Simulation summary

Q: What does r2SCAN+rVV10 give for the reaction Hf(NEtMe)4 → HfC12H32N4(H)* (in which the surface's O-H bond parts, with what it took from the surface in brackets; Hf(NEtMe)4 = tetrakis(ethylmethylamido)hafnium) at a full inhibitor layer of acetylacetone (enol) (bound by Hacac + OH* → C5H7O2* + H2O; 3.3 per nm²) on amorphous HfO2 with 6.7 OH per nm² (1.19 nm² cell) (remark: one patch of a glass that a learned potential made)?
A: The reacting N-H distance at the transition state is 1.14 Å, the reacting O-H distance at the transition state is 1.41 Å and the reacting Hf-O distance at the transition state is 4.62 Å.